Computed values

- Rb3SnCl6 (space group P2_1/c): r2SCAN+rVV10 magnetic moment per atom 0.00 Bohr magnetons per atom
- CsMnCl4 (space group C2/m): r2SCAN+U+rVV10 magnetic moment per atom 0.00 Bohr magnetons per atom
- Ba2YbAg5S6 (space group C2/m): r2SCAN meta-GGA magnetic moment per atom 0.06 Bohr magnetons per atom
- CsUOsO6 (space group Imma): r2SCAN meta-GGA magnetic moment per atom 0.00 Bohr magnetons per atom
- Li3Ce3TiS8 (space group R-3m): r2SCAN meta-GGA magnetic moment per atom 0.20 Bohr magnetons per atom
- KGdP2O7·2H2O (space group P2_1/c): r2SCAN meta-GGA magnetic moment per atom 0.41 Bohr magnetons per atom
- AgMoCl4 (space group C2/c): r2SCAN+U+rVV10 magnetic moment per atom 0.00 Bohr magnetons per atom
- Ba4InPu3O12 (space group P-1): r2SCAN+U magnetic moment per atom 0.15 Bohr magnetons per atom